| compound | space group | system | method | remark | result |
|---|---|---|---|---|---|
| one additional C atom incorporated in an amorphous Ta36Si14N50 matrix | - | in one cell, at the most stable site, with nearby atoms Si 1.94, Si 1.95, Ta 2.12, Ta 2.15, Ta 2.47 Å away, without zero-point energy | r²SCAN | not checked against measurements; a learned potential made the glass | solution energy at the most stable site (per atom, from diamond) 0.04 eV |
| the aqueous equilibrium [OsO4(OH)]⁻ + H2O ⇌ [OsO4(OH)2]²⁻ + H⁺ | - | - | ωB97M-V/SMD//B3LYP-D4 with 12 explicit outer waters | this method missed its lab check; the method's mean absolute error on like measurements is 1.6 log units | acid dissociation exponent at 25 °C 15.6; standard-state reaction Gibbs free energy (25 °C) 89.2 kJ mol⁻¹ |
| zinc-blende Si0.5Ge0.5 | - | Si_i, alloy with ordered site occupancy, spin-only moment 1 μ_B at charge state +1, 0 μ_B at charge state 0 | r²SCAN | one charge is never the lowest (negative U); one charge would lose its carrier to a band; such energies were too low in their lab check | vertical photoluminescence energy for electron capture at charge +1 0.41 eV; vertical optical ionization energy, hole to the valence band, initial charge state +1 0.36 eV |
| the aqueous conversion of [LaF(OH)(H2O)6]⁺ (distorted dodecahedral, singlet) to [LaF(OH)(H2O)2]⁺ (tetrahedral, singlet) | - | balanced by liquid water | ωB97M-V/SMD//B3LYP-D4 with no outer waters | not checked against measurements | standard ΔG at 25 °C -4.9 kJ mol⁻¹ |
| clean ruthenium (0001) surface | - | reaction Ru(EtCp)2 → C14H17Ru* + H* (by C-H scission; Ru(EtCp)2 = bis(ethylcyclopentadienyl)ruthenium) at a full inhibitor layer of pentanenitrile (bound by BuCN → C5H8N* + ½ H2; 2.5 per nm²), A = 1.57 nm² per cell | optB88-vdW//r2SCAN+rVV10 | not checked against measurements; an unconfirmed saddle | transition-state energy referenced to the reactants at infinite separation 0.06 eV; activation energy from the adsorbed state 1.13 eV; transition-state destabilization by the inhibitor (positive if raised), inhibited minus uninhibited surface at their respective best sites 1.74 eV |
| AlN(0001), with NH2 on three in four of the top Al atoms and NH3 on the rest | - | band of the Al-N stretch of NH3 bonded to Al (mixed with the motion of the slab's own bonds; wag of NH2 bonded to Al; 4 modes per cell), 1.0 nm² cell | r2SCAN+rVV10 | not checked against measurements; the slab has an unscreened polarization field | infrared intensity per cell for polarization perpendicular to the surface 4.0 km/mol |
| single adatom of Ir at a step of type A (square microfacet) on Co(0001) | - | - | r2SCAN+rVV10 | this method missed its lab check on barriers | upper-terrace diffusion barrier (hopping) 0.035 eV; ledge diffusion barrier, hopping at the foot of the step 0.406 eV; activation energy for hopping down over the step edge, starting at the upper edge 1.388 eV; Ehrlich–Schwoebel barrier for hopping (step-descent saddle energy minus terrace saddle energy) 1.220 eV; Ea for step descent by exchange (initial state at the upper step edge) 0.116 eV; Ehrlich–Schwöbel barrier via atomic exchange (saddle-point energy at the step minus that on the terrace) -0.052 eV |
| amorphous In-Ga-Zn oxide (In:Ga:Zn = 4:1:1) | - | O atom (bonded to 2 In and 2 Ga; 3.55 Å from the defect) at interstitial H (charge -1; as a hydroxyl; nearest metals Zn at 2.3 Å, In at 2.5 Å, In at 2.6 Å, In at 2.6 Å and In at 2.8 Å) | LAK on r2SCAN geometries | such values missed their lab check; a learned potential made the glass; it may ionize in a larger cell; metals trap two of the electrons, and in HSE06 such forms are almost never as stable as charge +1 | C_Q(¹⁷O) -2.13 MHz |
| amorphous oxide with a metal composition of In:Ga:Zn = 1:1:4 | - | O atom (bonded to 1 Ga and 2 Zn; 2.87 Å from the defect) at interstitial H (charge -1; as H on metal; nearest metals Ga at 1.5 Å, Ga at 2.3 Å, Zn at 2.5 Å, Zn at 3.0 Å and Ga at 3.1 Å) | r²SCAN | not checked against measurements; a learned potential made the glass; usually not the lowest form at this charge; without the cell's charged background, about 0.2 eV higher per unit of positive charge; with the core hole its sign may differ | O 1s binding energy shift without final-state effects, relative to the O average in the defect-free film -0.32 eV; ΔEB(O 1s, initial state) with respect to the same site in the defect-free cell -0.03 eV |
| Zn_Si in NbSi2(10-12) (Si termination, depth 4.1 Å) | - | - | r2SCAN+rVV10 on rescaled rev-vdW-DF2 geometries | the same calculation in rev-vdW-DF2 missed its lab check on pure metals | substitutional energy of Zn at the Si site (μ_Zn and μ_Si from the pure solids) 1.15 eV |
| hexagonal Li-Au-Sn compound LiAu3Sn4 | P63mc | r2SCAN lattice parameters and atomic positions | r2SCAN + SOC + Boltzmann transport with a constant relaxation time | the same calculation in r2SCAN missed its lab check on Hall coefficients for a constant mean free path; so anisotropic that a polycrystal's value can lie far from the mean | ordinary low-field Hall coefficient RH for B ∥ a at 295 K (negative for electrons) 2.08 ×10⁻¹⁰ m³/C; weak-field ordinary Hall constant at 295 K for a c-axis field (positive if hole-like) 4.79 ×10⁻¹⁰ m³/C; orientation-averaged normal Hall coefficient at 295 K (low field, negative for n-type conduction) 2.98 ×10⁻¹⁰ m³/C |
| gas-phase reaction BH3(PMe3) → BH3 + PMe3 | - | - | a collision-limit estimate on PBE0-D3(BJ) | not checked against measurements | log10 of an upper bound on the high-pressure rate constant in s⁻¹ at 200 °C -3.0; log10 of an upper bound on the high-pressure rate constant in s⁻¹ at 300 °C 0.5; log10 of an upper bound on the high-pressure rate constant in s⁻¹ at 400 °C 3.0 |